| Crystal | Space group | Functional | Bulk modulus [GPa] |
|---|---|---|---|
| rhombohedral Ba₄AuSb₂ | R3̄m | r²SCAN+rVV10 | 31 |